Simulation summary

HfO2 in Pca21, interstitial O, charge 0, at a 3-fold site of O, C1 symmetry, local vibrational mode: the only one, mainly a stretch of O-O by HSE06 at r²SCAN's lattice (remark: its lab check passed, but had no case like this) → wave number within the harmonic approximation 1050 cm-1
α-alumina, Ga–H complex (Ga_Al–H_i), net magnetization 0 μB (q = -1), 1 μB (q = -2) by DD-r²SCAN (remark: such values missed their lab check) → relaxation energy in charge state -1, from the equilibrium geometry of charge state -2 1.85 eV, HR factor, q = -1, starting at the q = -2 geometry 34, effective harmonic phonon energy of the q = -1 potential energy curve in the -1/-2 configuration coordinate diagram 48 meV, effective harmonic phonon energy of the q = -2 potential energy curve in the -1/-2 configuration coordinate diagram 46 meV, emission FWHM at 0 K for hole capture in charge state -2 0.74 eV
ZB indium phosphide, vacancy–H complex (v_P–H_i), charge +2, C3v symmetry, local vibrational mode: the highest of 2, mainly a stretch of In-H by RPBE at r²SCAN's lattice → harmonic vibrational frequency (64-site supercell, single k-point) 1246 cm-1
I* on Si-terminated Mo5Si3(110) (* = surface-bound atom) by RPBE//rev-vdW-DF2 (remark: the same calculation in rev-vdW-DF2 missed its lab check) → Ead (negative = bound) -2.47 eV, energy of formation from HI(g) and H2(g) -1.43 eV